DFT results

(10-17) ordered ErGa0.5Al1.5 surface (No. 166) by r2SCAN -> work function 3.49 eV
(100) Nb1 S1 Se1 surface (No. 62) by r²SCAN+D4 -> work function 5.78 eV